Simulation summary

- Mg3FeO4 in Pm-3m, ion: H, by: interstitial, directions: 3: a learned potential (on structures that it relaxed and DFT didn't) ML-potential 3D percolation barrier for interstitial H migration 0.39 eV
- scheelite SrWO4 in I41/a, ion: H, by: interstitial, directions: 3: a learned potential (on structures that it relaxed and DFT didn't) ML-potential 3D percolation barrier for interstitial H migration 0.58 eV
- BaHfGe2O7 in P21/c, ion: H, by: interstitial, directions: 3: a learned potential (on structures that it relaxed and DFT didn't) ML-potential 3D percolation barrier for interstitial H migration 1.020 eV